Calculated properties

[DFT (PBEsol)] ordered In₀.₅Ga₁.₅SSe₂ in P1 (remark: doubtful): direction-averaged hole mass m_h (harmonic mean) = 1.091 m_e
[SCAN+rVV10] F₆FrOs in R-3 (remark: doubtful): direction-averaged hole mass m_h (harmonic mean) = 5.057 m_e